Computed values

Al solute at the Σ13 (320)/[001] symmetrical tilt grain boundary of fcc Cu (one solute atom per 0.69 nm²) was studied in PBEsol (remark: only its sign in r2SCAN was checked against measurements), where its Rice-Wang change in the work of separation per solute atom (negative if embrittling) (solute left where the cleavage finds it) equals 0.14 eV.

Sn-for-Al substitution at the Σ5 (310)[001] symmetric tilt grain boundary in RuAl of CsCl type (one solute atom per 0.84 nm²) was studied in RPBE (remark: not checked against measurements), where its Rice-Wang change in the work of separation per solute atom (negative if embrittling) (solute left where the cleavage finds it) equals -0.83 eV.